Calculated properties

| compound | symmetry | functional | remark | net spin moment [μB/atom] |
|---|---|---|---|---|
| 3R-NbSe2 | R3m | r2SCAN+rVV10 | the magnetic order is undecided | 0.3 |
| CoCrErSi2 | No. 123 | r²SCAN | 4f moments left out | 0.0 |
| CuTiNbO5 | P21 | r²SCAN | - | 0.0 |
| Sc4FeBe | P2/m | r²SCAN | - | 0.0 |
| B20 TcSi | - | revTPSS | - | 0.0 |
| TmFePt6 | P4/mmm | r²SCAN | 4f moments left out | 0.6 |
| Al3ZnPd3Co2 | No. 107 | r²SCAN | the magnetic order is undecided | 0.4 |
| Cr2NiIn | C2/m | r²SCAN | - | 0.0 |
| FeMg2O3 | No. 11 | r2SCAN+U | - | 0.0 |
| HfNiSe4 | No. 11 | r2SCAN+rVV10 | - | 0.0 |
| Al5NiMg | No. 63 | r²SCAN | - | 0.0 |
| ordered In0.5Ga1.5Se3 | No. 7 | r2SCAN+rVV10 | - | 0.0 |
| Au3V2P3 | No. 187 | r2SCAN+rVV10 | - | 0.0 |
| Rh4Fe3 | No. 148 | r²SCAN | - | 2.0 |
| SrAlSi5O2N7 | P1 | r2SCAN+rVV10 | - | 0.0 |
| GaInSe | No. 164 | r2SCAN+rVV10 | - | 0.0 |